First-principles data

Within r2SCAN+U, MgAlCrO₄ spinel (space group Imma) is found to have a K0 of 193 GPa.
hexagonal ReAl₂ (space group P6₂22) was studied in DFT (r2SCAN), where its K0 equals 194 GPa.
hexagonal LuAu₃Ga₂O₆ (space group P6₃/mcm) was studied in DFT (r2SCAN), where its K0 equals 156 GPa.
CaBeSi (space group P63/mmc) was studied in DFT (r2SCAN), where its K0 equals 66 GPa.